Simulation summary

Within DFT-PBEsol, a (100) slab of BaZn$_{2}$P$_{2}$ (barium zinc phosphide) [I4/mmm] (5.9 Å film) is found to have a surface formation energy of 0.99 J/m^2.

Within PET-OMAD-S (machine-learned potential), a (001) slab of RuPdSi$_{2}$ (ruthenium palladium silicide) [P2$_{1}$] (14.2 Å film) is found to have a surface formation energy of 1.89 J/m^2.

Within DFT-PBEsol, LiAgNb$_{2}$N$_{3}$F$_{3}$ [C2] (remark: doubtful) is found to have a mean electronic dielectric constant ε$_{∞}$ of 9.024 and a zero-frequency electronic refractive index (directional average) of 3.004.

The (001) surface of LiGaO2 [I41/amd] (6.4 Å film) was studied in DFT (LDA), where its E$_{vac}$ − E$_{VBM}$ equals 5.95 eV.